First-principles data

formula, space group, functional, mean atomic volume [Å³/atom]
rhombohedral Pb3Ba, R-3m, DFT-r2SCAN, 34